First-principles data

crystal	symmetry	system	method	calculated band gap [eV]
C₆H₆N₂O₂Te	P-1	at 1.5 GPa	HSE06+D3(BJ)	2.90